compound, symmetry, system, theory, calculated Eg [eV]
ordered AlAs0.2Sb0.8, "Imm2, orthorhombic", 0.5 GPa, DD-r2SCANH, 1.63